Simulation summary

r2SCAN+rVV10 predicts that the reaction TaCl5 → TaCl4* + Cl* at a full inhibitor layer of (dimethylamino)trimethylsilane (bound by SiMe3(NMe2) → SiC5H14N* + ½ H2; 2.0 per nm²), less one molecule per cell, on bare W(110) (1.48 nm² cell) has a Bader charge of the reacting Ta atom at the transition state of 1.65 e and a Bader charge of the reacting Cl atom at the transition state of -0.66 e. HSE06-D3(BJ)//r2SCAN+rVV10 gives the reaction SiCl2(g) → SiCl2* (addition to dangling bonds; the Si atom bridges the two sites) at the two atoms of one dimer (bare Si and bare Si) on Si(001)-(2×1):Cl surface, apart from the reacting sites (2.36 nm² cell) (remark: r2SCAN+rVV10 missed its lab check on barriers; a barrierless path may exist; a lower path may exist; the saddle may be that of another motion) an activation barrier (from the adsorbed state) of 0.14 eV, a transition-state energy (relative to the separated reactants) of -1.65 eV and a reverse barrier of 0.99 eV.